Cs2PtC2 (P-3m1) was studied in SCAN, where its CBM effective mass equals 0.31 m_e.